First-principles data

Sb₅AlP₆ (Pm, monoclinic) / PET-OMat-S (machine-learned potential) / formation energy per atom: 0.04 eV atom⁻¹
W₂Cr₅N₇ (P6̄m2, hexagonal) / SCAN / computed E_gap: 0.00 eV